According to r²SCAN+rVV10, Ga2AlBAs4 (Cm) has a volume per atom of 20.2 Å³ per atom.

At the r2SCAN level, a (110)-oriented surface of In2GeSTe2 (I4mm) (11.8 Å thick layer) shows a mean nearest-neighbor separation of 2.692 Å, a film thickness t from the outermost nuclear positions of 10.11 Å and a closest atom–atom distance of 2.363 Å.

According to r2SCAN, Ca2BiS (R-3m) has a volume per atom of 27.8 Å³ per atom.

At the optPBE-vdW level, Mg4Pd9AuP4 (Cm) (close pair) (remark: doubtful: it includes the strain energy of another functional's geometry) shows a pair interaction energy E_int (negative values indicate attraction) of 0.713 eV.

According to r²SCAN+rVV10, V2FePt3 (Cmmm) (remark: not the ground state) has a density of states N(E) averaged over approximately E_F ± 0.2 eV of 0.850 states/eV per atom, an electron spin polarization in an energy window around E_F of 23.96 % and a largest single-site spin moment (m_max) of 3.116 μB.

At the r2SCAN level, Ca2Pd3GaGe4 (P-4m2) shows a lattice parameter a of 4.170 Å and a c of 10.85 Å.

According to PET-OMat-S (machine-learned potential), PtNiF2 (R-3m) (remark: without LO-TO splitting) has a highest optical phonon frequency at Γ of 506 cm^-1.

At the PET-OMat-S+D3(BJ) (machine-learned potential) level, Ba substituting for La in Sr2LaTaO6 (P21/c) (1 in 4) shows an energy of substitution of 3.66 eV.

At the PBEsol level, Co substituting for Cu in LaNi4Cu (F-43m) (1 in 4) shows an energy of substitution of 1.00 eV.

According to PET-MAD-S 1.6 (machine-learned potential), the (11-20) surface of SrAgIn2 (R-3m) (9.3 Å film) has a surface energy γ of 0.73 J/m^2.

At the PBEsol level, a (100)-oriented surface of PuIr2Si2 (P4/nmm) (8.2 Å thick layer) (remark: not the ground state) shows a work function φ of 4.34 eV.

At the r2SCAN level, In2Ga2Al3N7 (Cm) shows a volume per atom of 12.0 Å³ per atom.

According to HSEsol+SOC, ScInW2O8 (P-3m1) has a calculated largest energy gap near the Fermi level of 4.806 eV and a calculated E_gap (HOMO-LUMO) of 4.806 eV.

At the r²SCAN+rVV10 level, the In_{Si} defect in ordered Si0.5Ge0.25Sn0.25 (Fmm2) (sublattice concentration 1/16) (remark: doubtful) shows an energy of substitution of 0.17 eV.

According to r²SCAN+rVV10, Ta5VCN5 (P3m1) has a density of states N(E) averaged over approximately E_F ± 0.4 eV of 0.281 states/eV per atom.

According to LDA, ordered Cd0.6Zn0.4S0.6Te0.4 (I-4m2) has a hole eff. mass (directional harmonic avg.) of 0.157 m₀.

According to BEEF-vdW, the Sn_{Ga} defect in Hf2Zn2Ga (P4/mbm) (sublattice concentration 1/6) has an energy of substitution of 0.40 eV.

At the r2SCAN level, a neutral Mg-on-Au antisite in MgSc2Au (P4/mmm) (32-atom cell) shows an average outward movement of the atoms coordinating the defect site of 0.023 Å and a largest displacement of a host atom of 0.127 Å.

According to vdW-DF2, a (001)-oriented surface of lisiguangite (CuPtBiS3) (6.2 Å thick layer) (remark: doubtful: it includes the strain energy of another functional's geometry) has a surface energy γ of 0.32 J/m^2.

At the PET-OMat-S (machine-learned potential) level, Ge3C (Imm2) shows a ΔH_f of 0.60 eV per atom.

At the HSE06 level, a (10-10)-oriented surface of MgRh2 (P63/mmc) (8.8 Å thick layer) (remark: doubtful: it includes the strain energy of another functional's geometry) shows a surface energy γ of 1.65 J/m^2.

At the r2SCAN level, the neutral Co_{In} defect (7-fold site) in Co3In7 (Im-3m) (40-atom simulation cell, In-rich chemical potentials) shows a ΔE_f of 0.97 eV.

According to HSEsol, the (010) surface of InAlN2 (Pna21) (16.6 Å film) has a calculated lowest direct bandgap of 2.507 eV. Experiment gives Al0.5In0.5N (alloy, wurtzite, P63mc) an optical gap of 2.56 eV (film, sputtered on sapphire, degenerate n-type 10^20-10^21 cm-3, Burstein-Moss shifted).

According to LDA, the neutral Si_{Pd} defect in Ba2Pd6SiP (R-3m) (vs. pure elements, 30 atoms/cell) (remark: doubtful: it includes the strain energy of another functional's geometry) has a ΔE_f of 0.79 eV.

At the PET-MAD-S 1.6 (machine-learned potential) level, the Ir_{Si} defect in 1T-SiTe2 (P-3m1) (sublattice concentration 1/9) (remark: doubtful: it includes the strain energy of another functional's geometry) shows an energy of substitution of -1.40 eV.

According to r2SCAN, the neutral Si_{Co} defect in HfCoSi (P4/nmm) (vs. pure elements, 24 atoms/cell) has a ΔE_f of 0.82 eV.

According to rev-vdW-DF2, ZrI2Cl (Amm2) has a volume per atom of 35.0 Å³ per atom.

At the r2SCAN level, a neutral Si vacancy in Ba2SiSe5 (Cm) (32-atom cell, from the pure elements) (remark: doubtful: the cell, or its vacuum, may be too small for this result) shows a ΔE_f of 3.46 eV.

At the LDA level, a (10-10)-oriented surface of Hf5In (P-62m) (9.4 Å thick layer) shows a work function φ of 2.97 eV.

According to DD-r²SCANH, S substituting for Cl (site 2 of 2) in Cs4Cl3Br (Cmmm) (1 in 12) (remark: doubtful) has a calculated largest energy gap near the Fermi level of 4.669 eV.

According to r²SCAN+rVV10+SOC, Sc4Ru3Co (I4/mmm) has a density of states N(E) averaged over approximately E_F ± 0.4 eV of 0.768 states/eV per atom.

At the TASK level, β-Si3N4 (P63/m) shows a hole eff. mass (directional harmonic avg.) of 0.963 m₀.